r²SCAN predicts that Zn on Si's site next to interstitial C in diamond cubic Si (space group Fd-3m) (net spin 0 μB at charge 0 and 1 μB at charge -1, in a metastable form at charge 0) (remark: the same atoms are lower as another defect; such values missed their lab check) has a relaxation energy in charge state 0, from the equilibrium geometry of charge state -1 of 0.06 eV, a Huang-Rhys parameter for charge state 0, from the relaxed geometry of charge state -1 of 1.9, an effective phonon energy ħΩ in charge state 0, along the 0/-1 configuration coordinate of 29 meV, a relaxation energy in charge state -1, from the equilibrium geometry of charge state 0 of 0.06 eV, a Huang-Rhys parameter for charge state -1, from the relaxed geometry of charge state 0 of 2.0 and an effective phonon energy ħΩ in charge state -1, along the 0/-1 configuration coordinate of 28 meV.
rev-vdW-DF2 predicts that the band of the symmetric N-C stretch of CH3 bonded to N (one mode per cell) at the reacting site after the step SiMe3(NMe2) → SiMe3* + NMe2* on bare MgO(100) (1.4 nm² supercell) (remark: such values missed their lab check in r2SCAN+rVV10; the product may have lower forms) has a harmonic wavenumber of 934 1/cm.
RPBE//rev-vdW-DF2 gives the reaction Ni(CH2CHCH2)(Cp)* → Ni(CH2CHCH2)* + (Cp)* on Ni-terminated δ-Ni2Si(100) (axes b < a < c) precovered with 7.6 H per nm² (1.05 nm² cell) (remark: the layer rearranges into a higher form than its reference, and a lower one may exist) an apparent activation barrier, referenced to the gas-phase reactant of 0.34 eV.
ωB97M-V//r²SCAN+rVV10 predicts that the reaction O-Y(C5H5)2* + H2O → O-Y(C5H5)(OH)* + CpH (co-reactant's ligand exchange; following O-H* + YCp3 → O-Y(C5H5)2* + CpH; the grafted Y is bonded to one O and one OH of the surface) on hydroxylated bixbyite Y2O3(111) with 3.1×10¹⁴ cm⁻² bridging OH groups (surface cell area 1.94 nm²) (remark: not checked against measurements) has an adsorption energy of the reactant before it reacts (negative values mean binding) of -1.05 eV, an energy of the separated products relative to the separated reactants of 0.24 eV, a reaction energy from separated reactants to separated products, best site found of -0.22 eV, an energy of the adsorbed products relative to the separated reactants, before desorption of -0.36 eV and a desorption energy of the gaseous product of 0.60 eV.
DFT-LDA predicts that Be-doped polar orthorhombic HfO2 (Pca2₁) with Be on 3.12% of cation sites and charge-compensating vacancies on 1.56% of O sites (ε = 0% (biaxial), (111) film, Hf31BeO63 SQS supercell, uniform P reversal along the tetragonal-mediated path) (remark: the same calculation in r2SCAN+rVV10 missed its lab check; the tetragonal structure is distorted; real films switch at far lower fields) has an ideal coercive field from the steepest point of the switching energy profile, forward of 14.8 MV/cm and an intrinsic coercive field from the maximum slope of the switching path, backward of 12.8 MV/cm.
harmonic transition-state theory on r²SCAN+rVV10//rev-vdW-DF2 predicts that the reaction Rh(Me-amd)(CO)2* → Rh(Me-amd)(CO)* + CO* on Rh(111) precovered with 10.2 Si per nm² (1.57 nm² cell, Me-amd: N,N'-dimethylacetamidinate) (remark: the same calculation in rev-vdW-DF2 missed its lab check on clean surfaces' barriers; the surface itself rearranges; the barrier may be too high, as the path starts above the reactants' lowest state; the slab's lower magnetic state isn't used; may be too fast, as any rise to the separated fragments isn't counted) has a log10 k_fwd (s⁻¹) at 200 °C of 2.8, a log10 k_fwd (s⁻¹) at 300 °C of 4.5 and a log10 k_fwd (s⁻¹) at 400 °C of 5.7.
r²SCAN gives Ge on Zr's site next to Mg on Zr's site in monoclinic ZrO2 (space group P21/c) (charge -2) a q_Bader(O) averaged over 2 atoms 3.3 Å from the defect center of -1.31 e, a Bader charge on a single O atom at 3.9 Å from the defect centre of -1.33 e, a Bader charge on a single O atom at 4.0 Å from the defect centre of -1.34 e and a Bader charge on a single O atom at 4.2 Å from the defect centre of -1.37 e.
BEEF-vdW on rev-vdW-DF2 geometries predicts that an ordered monolayer of the sulfonic acid C18H38O3S (R-SO3H → RSO3* + H*, R = octadecyl, H* on a surface anion) on clean rutile GeO2 (110) surface (remark: not checked against measurements; sensitive to the slab's thickness; a small difference, which magnifies errors; at one density or more, not every molecule is bonded to the surface; at one density or more, protons moved, so the layer isn't quite the equation's product) has a ΔE per added molecule (3.74 → 4.20 molecules/nm², ΔE < 0 favorable) of -2.4 eV.
HSE predicts that near-interfacial arsenic vacancy in the HfO2/GaAs(110) system (d = 0.9 Å from interface 1 on the GaAs side, upper GaAs (110) face contacting HfO2, 3×Ga + 1×Hf coordination) (remark: one site in one model; a metastable level; includes a wider rearrangement of the stack; the defect moves or rebonds away from this site; not converged with the cell's size; this method missed its lab check) has an ε(-1/-2) − E_VBM, GaAs of 1.13 eV, a distance below the GaAs CBM of the Fermi level at which charge states -1 and -2 have equal formation energy of 0.12 eV, a -1/-2 CTL referenced to the VBM of amorphous HfO2 of 4.61 eV and a (-1/-2) charge transition level below the CBM of amorphous HfO2 of 0.94 eV.
rev-vdW-DF2 predicts that Ta(CH3)3Cl2* dissociation into Ta(CH3)3Cl* and Cl* on Al-terminated Al3Ta(110) with 17.9 preadsorbed Ta atoms per nm² (1.4 nm² surface supercell) (remark: this method missed its lab check on clean surfaces' barriers) has an apparent activation barrier, referenced to the gas-phase reactant of -5.29 eV.
harmonic transition-state theory on optB88-vdW//rev-vdW-DF2 predicts that SiH3N(CH3)2* → N(CH3)2* + SiH3* on Cl-precovered, Si-terminated NbSi2(10-12) (9.1 Cl/nm²) (1.53 nm² surface supercell) (remark: the same calculation in rev-vdW-DF2 missed its lab check on clean surfaces' barriers; the layer has a lower arrangement that the search missed; the surface itself rearranges; the layer rearranges into a higher form than its reference, and a lower one may exist; the search may have missed a lower arrangement of the layer; may include a further rebuilding of the surface; may be too fast, as any rise to the separated fragments isn't counted) has a log₁₀ of the reaction probability per gas-surface collision at 300 °C, without blocking by the layer of -14.2.
r²SCAN gives an O atom (bonded to 1 In and 3 Zn; 3.43 Å from the defect) at interstitial H (charge -1; as a hydroxyl; nearest metals Zn at 2.4 Å, Zn at 2.4 Å, In at 2.6 Å, In at 2.7 Å and Zn at 2.7 Å) in amorphous In-Zn-O with In:Zn = 1:2 (remark: such values missed their lab check; a learned potential made the glass; it may ionize in a larger cell; metals trap two of the electrons, and in HSE06 such forms are almost never as stable as charge +1; includes a lasting rearrangement of the glass) a C_Q(¹⁷O) of 2.09 MHz and a quadrupole asymmetry parameter η of 0.73.
ωB97X-D3(BJ) gives the transition state of the gas-phase protolysis MoF5 + (CH3)2NNH2 → Mo(CH3N(CH3)NH)F4 + HF (doublet path) a breaking molybdenum–fluorine bond distance of 2.21 Å, a Mayer bond order (MBO) of the Mo–F bond being broken of 0.40, a breaking hydrogen–nitrogen bond distance of 1.33 Å, a Mayer bond order (MBO) of the H–N bond being broken of 0.36, a Mo-N distance (forming bond) of 2.09 Å and a BO_Mayer(Mo–N) of the forming bond of 1.20.
r²SCAN ΔSCF on r²SCAN+rVV10 geometries gives a surface N atom (bonded to 5 Ti, and to C of the adsorbate; 0.3 Å below the adsorbate-free surface's top heavy atom) beside reacted CF (split into C (on N and Ti) and F (on Ti)) on bare TiN(100) (coverage 0.86 per nm²) (remark: its lab check passed, but had no case like this; other products may be lower) a N 1s core-level binding energy relative to E_F (calibrated against one experimental peak) of 398.54 eV, a N 1s CLS relative to the substrate component of 1.32 eV, an initial-state term of ΔE_B(N 1s) relative to the substrate line of 0.96 eV and a N 1s final-state shift vs. the substrate line of 0.36 eV.
r²SCAN+rVV10 predicts that the reaction O-Si(OEt)3* + H2O → O-Si(OH)(OEt)2* + EtOH (co-reactant's ligand exchange; following O-H* + Si(OEt)4 → O-Si(OEt)3* + EtOH; the grafted Si is bonded to one O of the surface) on α-Al2O3(0001) bearing 15.3 bridging OH per nm² (hydroxylated) (1.37 nm² surface cell) (remark: this method missed its lab check on barriers) has an activation energy from the adsorbed state of 1.55 eV, a saddle-point energy relative to the reactant asymptote of 0.88 eV and a ΔE‡_rev (adsorbed products → TS) of 1.44 eV.
binary-encounter-Bethe (BEB) theory on Hartree-Fock orbitals with an ωB97M-V threshold predicts that gaseous BMe2(OPh) (name: dimethyl(phenoxy)borane) (remark: this method missed its lab check) has a peak electron-impact TICS of 20.8 Å².
r²SCAN+rVV10 gives the band of the Hf-F stretch of F bonded to two Hf (3 modes per cell) on amorphous HfO2 with 6.7 F per nm² (1.2 nm² cell) (remark: one small patch, and a learned potential made the glass; less sure, as it couples to atoms that were held) a contrib. of named motion to band of 75 %.
r²SCAN + transition-state theory with a kT/h prefactor predicts that a Ge dangling bond (backed by three Si) near the interface of SiO2 on relaxed Si0.75Ge0.25(001) (0.5 Å into the Si0.75Ge0.25 from interface 2, total charge +1, reaction: Ge-H + H on an anion → bare Ge + H2) (remark: one path at one site in one model; may include a change elsewhere in the stack; the same calculation in HSE06 missed its lab check) has a log10 k_f (k_f in s⁻¹, ZPE-corrected) at 125 °C of 8.1, a log10 k_f (k_f in s⁻¹, ZPE-corrected) at 400 °C of 10.3, a zero-point-corrected log10 of the reverse reaction rate in s⁻¹ at 125 °C of 10.2 and a zero-point-corrected log10 of the reverse reaction rate in s⁻¹ at 400 °C of 11.5.
HSE06 + one-dimensional multiphonon theory predicts that Os on Cd's site in zinc-blende CdTe (space group F-43m) (net spin 1 μB at charge +1 and 2 μB at charge 0) (remark: the spin is unsure; from an extrapolated curve; other routes probably dominate; such values missed their lab check badly, and real capture can be far faster) has a σ_n (direct multiphonon, 300 K, q = +1) of 4.6e-17 cm², a σ_n (direct multiphonon, 150 K, q = +1) of 1.5e-18 cm², a σ_n (direct multiphonon, 450 K, q = +1) of 1.5e-16 cm², an electron capture coefficient C_n at 300 K by direct multiphonon capture, initial charge state +1 of 1.7e-09 cm³/s, an apparent activation energy for thermally activated electron capture, from σ_n(T) near 300 K, capture at charge +1 of 0.09 eV and a hole capture cross section by direct multiphonon emission at 300 K for the defect in charge state 0 of 9.5e-23 cm².
HSE06 ΔSCF on r²SCAN geometries predicts that an In atom (with a share of the trapped electrons; neighbours O at 2.16, 2.17, 2.24, 2.26 and 2.57 Å; nearest metal In at 2.80 Å; 1.91 Å from the defect) at an O vacancy with one H 2.3 Å away (charge -1; as H on metal; the missing O was bonded to 3 In and 1 Ga; the metals nearest to the vacant site are In at 1.9 Å, In at 1.9 Å, Ga at 2.1 Å, In at 2.6 Å and Ga at 3.6 Å) in amorphous InGaZnO4 (remark: not checked against measurements; a learned potential made the glass; it may ionize in a larger cell; metals trap two of the electrons, and in HSE06 such forms are almost never as stable as charge +1; without the cell's charged background, about 0.2 eV higher per unit of positive charge) has an In 3d chemical shift in binding energy, referenced to the average of all In sites in the defect-free film of -0.60 eV.
r²SCAN+rVV10 predicts that a single Al adatom on Cu(110) under 3% of biaxial tension has a nearest-neighbor Cu distance at the saddle point of the minimum-barrier hop of 2.32 Å, an adatom height at the transition state of the easiest hop, relative to the clean surface's outermost atom of 1.06 Å, a Bader charge at the saddle point for the most favorable hop of 1.11 e and an abs(m_s) of the adatom from Hirshfeld partitioning, saddle point of the lowest-barrier hop of 0.00 μB.
G0W0@ωB97X-D3(BJ)//ωB97X-D3(BJ) predicts that gaseous Hdmae (name: 2-dimethylaminoethanol) (remark: not checked against measurements) has a binding energy of occupied level 14 counted down from the HOMO, degenerate levels counted once of 21.5 eV, a binding energy of occupied level 15 counted down from the HOMO, degenerate levels counted once of 23.2 eV, a binding energy of occupied level 16 counted down from the HOMO, degenerate levels counted once of 24.0 eV, a binding energy of occupied level 17 counted down from the HOMO, degenerate levels counted once of 28.8 eV and a binding energy of occupied level 18 counted down from the HOMO, degenerate levels counted once of 31.5 eV.
binary-encounter-Bethe (BEB) theory on G0W0 levels//ωB97X-D3(BJ) predicts that gaseous Mg(SH) (name: (sulfanyl)magnesium) (remark: not checked against measurements) has a total electron-impact ionization cross section at 50 eV of 8.49 Å², a total electron-impact ionization cross section at 70 eV of 8.11 Å², a total electron-impact ionization cross section at 100 eV of 7.24 Å², a total electron-impact ionization cross section at 200 eV of 5.10 Å², a total electron-impact ionization cross section at 500 eV of 2.74 Å² and a total electron-impact ionization cross section at 1000 eV of 1.60 Å².
spin-polarized r²SCAN+rVV10 on geometries relaxed without spin predicts that a shorted capacitor of polar (Pca21) Hf0.5Zr0.5O2 (001) between O-ended IrO2(100) electrodes (8 cation planes thick, ordered alloy, rutile IrO2 strained to fit the film, abrupt single-domain model, polarization counted from cubic fluorite, with 1/2 O removed and 1/2 F added for each outermost cation at its top interface, at the bottom electrode) (remark: the same calculation in r2SCAN+rVV10 missed its lab check; an electrode reconstructed; includes any change in the interface's bonding) has a Φ_n(P away from electrode) − Φ_n(P toward electrode) of 2.08 eV.
r²SCAN ΔSCF on r²SCAN+rVV10 geometries gives a surface N atom (bonded to 3 Al, and to Al of the adsorbate; 0.1 Å above the adsorbate-free surface's top heavy atom) beside reacted AlMe2(OiPr) (split into C4H10AlO (on Al and N) and CH3 (on Al)) on clean AlN(10-10) (coverage 0.59 × 10¹⁴ cm⁻²) (remark: its lab check passed, but had no case like this; other products may be lower) a N 1s binding energy (referenced to the vacuum level of the adsorbate-free surface, calibrated to one measured line) of 401.55 eV, a N 1s CLS relative to the substrate component of 0.44 eV, an initial-state term of ΔE_B(N 1s) relative to the substrate line of 0.57 eV and a N 1s final-state shift vs. the substrate line of -0.13 eV.
optB88-vdW on rev-vdW-DF2 geometries predicts that an ordered monolayer of the sulfonic acid C10H5F17O3S (R-SO3H → RSO3* + ½ H2, R = 1H,1H,2H,2H-perfluorodecyl) on bare Ru(0001) (2.65 molecules per nm², 1 per cell) (remark: not checked against measurements; noisy by about 0.05 eV) has a Φ_bare of 5.33 eV.
DLPNO-CCSD(T)/CBS//B3LYP-D4 plus ωB97M-V/SMD solvation gives the wet-etch step in which aqueous OH⁻ breaks the Si-O bond of the SiO2 cluster model Si(OH)F2-OSiH3 (no further explicit waters, etchant at 1 mol/L, associative path) (remark: this method missed its lab check; with so few waters the barrier may be far off) an overall free-energy barrier ΔG‡ (25 °C, largest climb from the reactants or any earlier minimum) of 76.0 kJ/mol and a log10(k_Eyring/s⁻¹) per bond at 25 °C with 1 mol/L etchant of -0.5.
TASK on r²SCAN geometries predicts that bulk BP (F-43m) in which 1.56% of the boron sites are occupied by carbon (impurity density 6.7×10²⁰ cm⁻³) (neutral dopants on a regular lattice, r2SCAN cell of the dopant-free crystal, SOC off) (remark: not checked against measurements) has a number of free electrons per dopant atom of 1.
r²SCAN+rVV10 gives the band of the O-H stretch of OH bonded to Si (one mode per cell) at the reacting site before the step Si-O-H* + HfCl4 → Si-O-HfCl3* + HCl (earlier: SiCl4 binds at O-H and loses Cl as HCl, then H2O replaces the grafted group's Cl with OH, releasing HCl (three times)) on α-cristobalite SiO2(101) with 4.9 single silanols per nm² (1.6 nm² cell) (remark: not checked against measurements) a per-cell infrared absorption intensity for light polarized normal to the surface of 76 km/mol.
r²SCAN gives a Ga atom (bonded to 4 O; 2.87 Å from the defect) at an O vacancy holding one H (charge -1; as H on metal; the missing O was bonded to 2 Ga and 1 Zn; nearest metals Ga at 1.6 Å, Zn at 1.7 Å, Ga at 1.9 Å, Ga at 2.9 Å and Zn at 3.4 Å) in amorphous phase of In-Ga-Zn-O with 1:3:2 cation stoichiometry (remark: not checked against measurements; a learned potential made the glass; it may ionize in a larger cell; metals trap two of the electrons, and in HSE06 such forms are almost never as stable as charge +1; without the cell's charged background, about 0.2 eV higher per unit of positive charge; with the core hole its sign may differ) an initial-state Ga 1s core-level shift (CLS) from the mean Ga binding energy in the defect-free film of -0.15 eV and an initial-state Ga 1s core-level binding energy shift relative to the same atom in the defect-free structure of -0.07 eV.
HSE06 on r²SCAN geometries predicts that an H atom (neighbours In at 1.76 Å (which has 5 O), Zn at 1.84 Å (4 O); nearest O at 2.27 and 2.52 Å) at an O vacancy holding one H (charge -1; as H on metal; the missing O was bonded to 3 In and 1 Zn; nearest metals In at 1.9 Å, In at 2.1 Å, In at 2.6 Å, Zn at 2.7 Å and In at 2.9 Å) in amorphous In-Zn-O with In:Zn = 2:1 (remark: such values missed their lab check, which had only other elements; a learned potential made the glass; it may ionize in a larger cell; metals trap two of the electrons, and in HSE06 such forms are almost never as stable as charge +1) has a C_Q(²H) of 0.052 MHz and a quadrupole asymmetry parameter η of 0.34.
ωB97M-V/SMD//B3LYP-D4 gives the wet-etch step in which aqueous HF2⁻ breaks the Si-Ge bond of the SiGe cluster model Si(OH)3-Ge(SiH3)3 (plus 3 explicit H2O, etchant conc. 1 M, proceeding associatively) (remark: this method missed its lab check) an electronic energy of the post-reaction complex with respect to the separated reactants of -155.7 kJ/mol.